PBEsol predicts that the band of the O-H stretch of weakly hydrogen-bonded OH bonded to Si (the lower in wavenumber of 2 such; one mode per cell) at the reacting site after the step O-H* + MoOCl4 → O-MoOCl3* + HCl on OH-terminated α-cristobalite SiO2(101) with 4.9 single Si-OH groups per nm² (1.6 nm² cell) (remark: the product may have lower forms) has an average length of the stretching bonds of 0.985 angstrom.
PBEsol predicts that the band of the antisymmetric C-H stretch of CH3 bonded to N (mixed with the antisymmetric C-H stretch of CH3 bonded to C; the higher in wavenumber of 2 such; 6 modes per cell) at the reacting site after the step Hf(NEtMe)4 → Hf(NEtMe)3* + NEtMe* on pristine Si(100) in the p(2×2) asymmetric-dimer structure (1.2 nm² cell) (remark: the product may have lower forms) has an average length of the stretching bonds of 1.106 angstrom.
PBEsol gives the band of the symmetric C-H stretch of CH3 bonded to C (3 modes per cell) at the reacting site after the step Hf(NEtMe)4 → Hf(NEtMe)3* + NEtMe* on clean β-Si3N4(0001) slab (1.5 nm² cell) (remark: the product may have lower forms) an average length of the stretching bonds of 1.104 angstrom.
PBEsol gives the band of the Al-O stretch of OH bonded to two Al (mixed with the motion of the slab's own bonds; one mode per cell) at the reacting site after the step O-H* + SiMe2(NMe2)2 → O-SiMe2(NMe2)* + HNMe2 on hydroxylated α-Al2O3(0001) with a bridging OH density of 15.3 nm⁻² (1.4 nm² cell) (remark: the product may have lower forms) an average length of the stretching bonds of 1.822 angstrom.
PBEsol gives the band of the Ge-O stretch of OH bonded to Ge (3 modes per cell) at the reacting site before the step O-H* + SiMe3(NMe2) → O-SiMe3* + HNMe2 on (2×1)-reconstructed Ge(100) surface with each dimer capped by one OH and one H and all OH on the same side of the row (1.3 nm² cell) an average length of the stretching bonds of 1.807 angstrom.
rev-vdW-DF2 gives the band of the C-H stretch of CH3 bonded to N (the highest in wavenumber of 3 such; 3 modes per cell) at the reacting site after the step N-H* + Hf(NMe2)4 → N-Hf(NMe2)3* + HNMe2 on NH2/H-terminated AlN(10-10) (one NH2 on each surface Al, one H on each surface N) (0.9 nm² cell) (remark: the product may have lower forms) an average length of the stretching bonds of 1.100 angstrom.